RhIrCo$_{2}$Y$_{2}$ (C2/m, #12) by GGA-PBEsol (remark: not the ground state) → density 10.27 g/cm3, average nearest-neighbour interatomic distance 2.666 Å, cell parameter a 8.881 Å, b-axis lattice constant 4.973 Å, lattice parameter c 5.330 Å, lattice parameter β (conventional cell) 125.7 degrees
Be2HgZnTeSe3 (Cm) by r2SCAN meta-GGA → density 5.883 g/cm3, average nearest-neighbour interatomic distance 2.390 Å, cell parameter a 27.63 Å, b-axis lattice constant 3.978 Å, lattice parameter c 6.876 Å, lattice parameter β (conventional cell) 104.3 degrees
Al$_{2}$Ga$_{3}$InN$_{3}$AsP$_{2}$ (P1, #1) by r2SCAN meta-GGA → density 4.702 g/cm3, average nearest-neighbour interatomic distance 2.096 Å, cell parameter a 6.157 Å, b-axis lattice constant 6.159 Å, lattice parameter c 6.948 Å, average Ga nearest-neighbor distance 2.040 Å
Li6AgPdGa4Al6 (P-62m) by r2SCAN meta-GGA → density 4.102 g/cm3, average nearest-neighbour interatomic distance 2.668 Å, cell parameter a 7.425 Å, lattice parameter c 5.907 Å, average bond length from Pd to its 11 closest atoms 2.711 Å, average bond length from Ag to its 11 closest atoms 2.746 Å
MoTiHf$_{6}$C$_{6}$N$_{2}$ (Imm2, #44) by r2SCAN meta-GGA → density 11.69 g/cm3, average nearest-neighbour interatomic distance 2.228 Å, cell parameter a 6.396 Å, b-axis lattice constant 6.400 Å, lattice parameter c 9.127 Å, average bond length from Mo to its 6 closest atoms 2.248 Å
Sn$_{2}$ZrHfSe$_{8}$ (P$\bar{1}$, #2) by r2SCAN+D3(BJ) → density 5.979 g/cm3, average nearest-neighbour interatomic distance 2.680 Å, cell parameter a 6.621 Å, b-axis lattice constant 7.567 Å, lattice parameter c 7.664 Å, average bond length from Hf to its 6 closest atoms 2.683 Å
MgCa$_{5}$Se$_{6}$ (P$\bar{6}$2m, #189) by HSE06 hybrid DFT → density 3.137 g/cm3, average nearest-neighbour interatomic distance 2.787 Å, cell parameter a 8.541 Å, lattice parameter c 5.852 Å, average bond length from Mg to its 4 closest atoms 2.731 Å, average bond length from Ca to its 4 closest atoms 2.894 Å
ZnMgC$_{2}$N$_{4}$ (I2$_{1}$2$_{1}$2$_{1}$, #24) by HSE06 hybrid DFT → density 2.560 g/cm3, average nearest-neighbour interatomic distance 1.422 Å, cell parameter a 5.446 Å, b-axis lattice constant 8.935 Å, lattice parameter c 9.052 Å, average bond length from Zn to its 4 closest atoms 2.025 Å
Cu4Zn2Ge2SeS3Te4 (Cm) by r2SCAN meta-GGA → density 5.465 g/cm3, average nearest-neighbour interatomic distance 2.384 Å, cell parameter a 11.34 Å, b-axis lattice constant 8.142 Å, lattice parameter c 8.001 Å, lattice parameter β (conventional cell) 90.11 degrees
Au$_{2}$NbZr$_{5}$ (P$\bar{4}$m2, #115) by r2SCAN meta-GGA → density 9.649 g/cm3, average nearest-neighbour interatomic distance 2.789 Å, cell parameter a 5.468 Å, lattice parameter c 5.426 Å, average bond length from Nb to its 14 closest atoms 3.163 Å, average bond length from Zr to its 14 closest atoms 3.171 Å
Rb4Al3InGa2 (Imm2) by HSE06 hybrid DFT → density 3.467 g/cm3, average nearest-neighbour interatomic distance 3.027 Å, cell parameter a 6.394 Å, b-axis lattice constant 15.55 Å, lattice parameter c 6.525 Å, average bond length from Al to its 4 closest atoms 2.687 Å
ZrBrClI$_{2}$ (C2, #5) by HSE06+D3 → density 3.997 g/cm3, average nearest-neighbour interatomic distance 2.588 Å, cell parameter a 13.46 Å, b-axis lattice constant 8.050 Å, lattice parameter c 7.063 Å, lattice parameter β (conventional cell) 89.33 degrees